| Formula | Space group | System | Functional | Remark | Dissolution energy of Cu, referenced to bulk Cu [eV] |
|---|---|---|---|---|---|
| dititanium nitride | No. 136 | interstitial Cu (Cu<sub>i</sub>) | PBEsol on r2SCAN geometries | not checked against measurements | 3.28 |